{"formula": "monoclinic ZrO2", "sg": "P21/c", "case": "S on O's site, on the O site with 3 Zr neighbours at a mean 2.09 Å, net spin 1 μB at charge +1 and 0 μB at charge 0", "xc": "HSE", "remark": "it has rearranged away from the named sites; one charge is never the lowest (negative U); such barriers missed their lab check, and real ones can be far lower", "classical barrier to electron trapping by the defect in charge state +1, from configuration-coordinate curves [eV]": 0.81, "activation barrier for capture of an electron at charge +1, Marcus model [eV]": 1.20}
{"formula": "initially bare TiN(100), then modified (N replaced by 3 Cl: 2.8 per nm²)", "case": "recoil ejection of Cl from the surface, kick along the outward normal to the Cl atom, which has 2 Cl-Ti bonds to the surface and is outermost, 0.71 nm² cell at 0 K", "xc": "r²SCAN", "mean length of its Cl-Ti bonds to the surface (before the kick) [Å]": 2.46, "pre-recoil Bader charge QB of the Cl that receives the kick [e]": -0.65, "avg. Bader charge (bonded Ti neighbors, pre-kick) [e]": 1.75}
{"formula": "a Si dangling bond (backed by two Si and one O) with added F near the interface of Al2O3 on Si(001)", "case": "0.6 Å into the Si from interface 2, the lower (001) face of Si against Al2O3", "xc": "HSE", "remark": "one site in one model; the site was built around H, so may be tight; a lower structure may be missing; not checked against measurements", "binding energy referenced to interstitial fluorine 8.0 Å inside the silicon (positive when bound, Fermi level at the silicon valence band edge) [eV]": 2.58, "E_bind w.r.t. interstitial F lying 8.0 Å into the Si (mid-gap Fermi energy in Si, positive for exothermic binding) [eV]": 3.39, "energy gained on trapping F from an interstitial site 8.0 Å deep in the Si with EF at the bottom of the Si conduction band [eV]": 2.79}
{"formula": "clean (0001) face of Al2O3 in the alpha phase", "case": "O atom (bonded to 2 H, and to Al of the surface) of intact adsorbed H2O, coverage 0.73 per nm²", "xc": "HSE06 ΔSCF on r2SCAN+rVV10 geometries", "remark": "not checked against measurements", "O 1s chemical shift referenced to the oxygen atom bonded to 2 H in the free H2O molecule [eV]": 1.15}
{"formula": "NO* adlayer on HfSi(210) (Si termination, b < c < a)", "case": "1.07 nm² cell", "xc": "rev-vdW-DF2", "work function at a coverage of 0.9 per nm² [eV]": 4.84, "average Bader charge per adsorbate at a coverage of 0.9 nm⁻² [e]": -1.82, "work function at a coverage of 3.7 per nm² [eV]": 5.95, "average Bader charge per adsorbate at a coverage of 3.7 nm⁻² [e]": -1.77, "work function at a coverage of 5.6 per nm² [eV]": 6.19, "average Bader charge per adsorbate at a coverage of 5.6 nm⁻² [e]": -1.77}
{"formula": "Rh", "sg": "#225", "case": "substrate-free layer, 1.76 nm thick, parallel to the (111) plane, 8 atomic layers, with 8 N atoms/nm² adsorbed in an ordered layer on the top face, 300 K, current along [1-21]", "xc": "r²SCAN", "remark": "not checked against measurements; magnetic here, unlike the bulk, perhaps spuriously; functionals differ widely on its moments; the adsorbed layer is unstable against desorbing as molecules; for the clean film: the relaxation wasn't fully converged; for the clean film: its moments are unsure", "G_bal/G_bal,clean along the same crystal direction": 0.886}
{"formula": "cleavage of adsorbed SiFI2 into adsorbed SiFI and one I adatom on the Si-terminated (021) face of TiSi2 in the C49 structure (lattice constants ordered a < c < b)", "xc": "rev-vdW-DF2", "remark": "not checked against measurements", "reaction energy at infinite separation of the adsorbed species [eV]": -0.90}
{"formula": "wet-chemical oxidation of silicon by an aqueous HCl/H2O2 mixture as modeled at the Si-Si bond of the SiH2(SiH3)-SiH3 cluster", "case": "3 further explicit waters, etchant at 1 mol/L, its parts already together, one-step oxidation", "xc": "ωB97M-V/C-PCM//B3LYP-D4", "remark": "this method missed its lab check", "Gibbs free energy of the reactant complex relative to the separated reactants at 25 °C [kJ mol⁻¹]": 33.0, "Gibbs energy of the transition state relative to the separated reactants (2 Si-O bonds form, Si-Si breaks, O-O breaks and H transfer, 25 °C) [kJ/mol]": 142.6, "Gibbs energy ΔG of the post-reactive complex relative to the reactants at infinite separation (25 °C) [kJ mol⁻¹]": -474.3}
{"formula": "third intermediate in the aqueous cleavage of the Si-N bond of Si(NH2)3-N(SiH3)2 (a cluster model of silicon nitride) by water (helped by NH4⁺)", "case": "3 further explicit waters, etchant at 1 mol/L, associative path; at this point: adduct", "xc": "B3LYP-D4/C-PCM", "silicon–nitrogen separation along the bond to the leaving group [Å]": 1.815}
{"formula": "Cu", "sg": "#225", "case": "pair of oxygen interstitials, 108-site supercell", "xc": "RPBE on rescaled r2SCAN geometries", "remark": "not checked against measurements; only an order of magnitude, with no vibrational entropy", "log10 of the equilibrium association constant K = [XY]/([X][Y]) in dilute solution at 100 °C (pair and free-solute concentrations per host atom)": 4.5, "log10 of the equilibrium association constant K = [XY]/([X][Y]) in dilute solution at 400 °C (pair and free-solute concentrations per host atom)": 2.8}
{"formula": "β-Ga2O3", "sg": "C2/m", "case": "Al on Ga's site next to interstitial O, charge 0, on the Ga site with 6 O at 1.94 to 2.07 Å and the O site with 3 Ga at 1.84 to 1.94 Å", "xc": "r²SCAN", "q_Bader(Ga) for one atom 4.2 Å from the defect center [e]": 1.99}
{"formula": "gas-phase dissociation SnF(dmamp) → SnF + dmamp", "case": "dmamp: 1-dimethylamino-2-methyl-2-propoxo", "xc": "r2SCAN-D4//ωB97X-D3(BJ)", "remark": "not checked against measurements", "BDE at 0 K [eV]": 4.03}
{"formula": "gas-phase reaction NbO(NEtMe)3 → NbO(NEtMe)2 + NEtMe", "xc": "a collision-limit estimate on CCSD(T)//PBE0-D3(BJ)", "remark": "not checked against measurements", "log₁₀ of the upper-bound high-pressure-limit rate coefficient in s⁻¹ at 200 °C": -18.0, "log₁₀ of the upper-bound high-pressure-limit rate coefficient in s⁻¹ at 300 °C": -11.2, "log₁₀ of the upper-bound high-pressure-limit rate coefficient in s⁻¹ at 400 °C": -6.4}
{"formula": "substitutional Mn on the Al site at the Σ3 (112)[1-10] symmetric tilt grain boundary of CsCl-type NiAl", "case": "most stable site, one solute atom per 0.80 nm²", "xc": "r²SCAN", "closest Mn-Ni separation at the solute atom [Å]": 2.49, "closest Mn-Al separation at the solute atom [Å]": 2.54, "Bader charge of the Mn solute [e]": 0.43, "atomic magnetic moment of the Mn solute, Hirshfeld partitioning [μ_B]": 3.65, "V_Voronoi of the Mn solute [Å^3]": 12.4}
{"formula": "aqueous conversion of [Ni(HO2)(OH)(H2O)4] (octahedral, triplet, ligand bound by 1 O, protonated at O) to [Ni(HO2)(OH)(H2O)3] (square pyramidal, triplet, ligand bound by 1 O, protonated at O)", "case": "balanced by liquid water; ligand, in any protonation state: peroxide", "xc": "r2SCAN-D4/SMD//B3LYP-D4 with no outer waters", "remark": "not checked against measurements", "standard Gibbs energy difference (products − reactants) at 25 °C [kJ mol⁻¹]": 18.7}
{"formula": "wurtzite GaN", "sg": "#186", "case": "Ga-on-N antisite defect (Ga_N), charge +2, spin 1, about C3v symmetry, nucleus: N with 4 Ga at 1.91 to 1.96 Å, 3.28 Å from the atom with the most spin, mean of 6 alike", "xc": "HSE", "isotropic hyperfine parameter A_iso of ¹⁴N [MHz]": 7.37, "¹⁴N anisotropic hyperfine constant b (A∥ = a + 2b) [MHz]": 1.97, "e²Qq/h (¹⁴N) [MHz]": 0.51, "quadrupolar asymmetry parameter ηQ": 0.25, "local spin population from Voronoi analysis [electrons]": 0.076, "site-projected net spin of s character (PAW sphere) [electrons]": 0.006}
{"formula": "La3Pd5Si", "sg": "#74", "case": "r2SCAN structure, axes a < c < b", "xc": "PBEsol + Boltzmann transport with a constant mean free path", "remark": "not checked against measurements", "Δρ⊥/ρ0 (orbital, averaged over three axes, Bλ = 100 T·nm) [%]": 4.5, "Δρ⊥/ρ0 (orbital, averaged over three axes, Bλ = 1000 T·nm) [%]": 100, "orbital LMR at B × MFP = 100 T nm (mean of three axes) [%]": 2.2, "orbital LMR at B × MFP = 1000 T nm (mean of three axes) [%]": 35}
{"formula": "Sn-substituted HfO2 (monoclinic, P21/c) with a Sn cation fraction of 6.25%", "case": "clamped to the polar phase's (111) plane at -2% biaxial strain, in its own lowest orientation, one quasi-random Hf30Sn2O64 cell", "xc": "DFT-LDA", "remark": "not checked against measurements; the monoclinic phase is strongly distorted", "shortest edge length of the pseudo-cubic unit cell [Å]": 4.975, "median of the three pseudocubic lattice parameters [Å]": 5.101, "longest edge of the pseudocubic cell [Å]": 5.295}
{"formula": "H-covered Ge(100)-(2×1) at 1 ML (one H per dimer atom)", "case": "reaction Ge-H* + InMe3 → Ge-InMe2* + CH4 (ligand exchange on a hydrogen-ended surface), 1.28 nm² cell", "xc": "r2SCAN+rVV10", "ZPE(TS) − ZPE(adsorbed state) [eV]": -0.02, "change in the transition-state energy on including ZPE, versus separated reactants [eV]": 0.01, "zero-point vibrational energy (ZPVE) correction to the adsorption energy of the reactant before it reacts [eV]": 0.03, "zero-point energy correction to the reaction energy from the separated reactants to the separated products [eV]": 0.11}
{"formula": "a Ga vacancy near the interface of Al2O3 on GaN(0001)", "case": "6.1 Å into the GaN from interface 1, the Ga face, (0001), of GaN against Al2O3, at a site bonded to 4 N", "xc": "TASK", "remark": "one site in one model; the same calculation in HSE06 missed its lab check", "energy of the 0/-1 transition level relative to the valence-band edge of GaN [eV]": 0.93, "energy of the -1/-2 transition level relative to the valence-band edge of GaN [eV]": 1.34, "energy of the -2/-3 transition level relative to the valence-band edge of GaN [eV]": 1.75}
{"formula": "Ta2AlC", "sg": "#194", "case": "Co replacing C (Co_C)", "xc": "RPBE on r2SCAN geometries", "remark": "not checked against measurements", "solution energy of Co relative to bulk Co and diamond [eV]": 4.64}
{"formula": "amorphous Si3N4 with 4.3 NH2 and 4.3 NH per nm²", "case": "bis(2,4-dimethylpentadienyl)ruthenium adsorbed, 1.16 nm² cell", "xc": "ωB97M-V//r2SCAN+rVV10", "remark": "not checked against measurements; one patch of a glass that a learned potential made; the slab has a lower form", "E_ads of the molecule (negative = bound) [eV]": -1.03}
{"formula": "the aqueous cleavage of the Si-O bond of SiF3-OSi(CH3)3 (a cluster model of a silylated oxide or low-k film) by acid hydrolysis with H3O⁺", "case": "3 further explicit waters, etchant at 1 mol/L, associative path", "xc": "ωB97M-V/SMD//B3LYP-D4", "remark": "this method missed its lab check; a structure keeps a stray imaginary mode", "ΔG(INT3, adduct) vs. separated reactants at 25 °C [kJ mol⁻¹]": 54.7}
{"formula": "polar orthorhombic (Pca21) Hf0.5Zr0.5O2 with Ti on 6.25% of the cation sites", "case": "(111) film at +3% biaxial strain, one quasi-random Hf15Zr15Ti2O64 cell, lowest unconstrained path found for polarization reversal in 32 formula units", "xc": "HSE06 on r2SCAN+rVV10 geometries", "remark": "not checked against measurements", "ferroelectric switching barrier [meV per formula unit]": 11.8}